compound, case, theory, remark, "Zr 3d5/2 binding energy (referenced to the vacuum level of the adsorbate-free surface, calibrated to one measured line) [eV]"
clean monoclinic ZrO2(-111) surface, "surface Zr atom (bonded to 6 O and H; 0.8 Å below the adsorbate-free surface's top heavy atom; one of 2 alike) beside reacted trisilylamine (split into SiH3 (on O) and H6NSi2 (on Zr)), coverage = 0.75/nm2", HSE06 ΔSCF on r2SCAN+rVV10 geometries, "its lab check passed, but had no case like this; its calibration, in a metal, may not carry over; other products may be lower; less sure for a transition metal in a compound", 186.62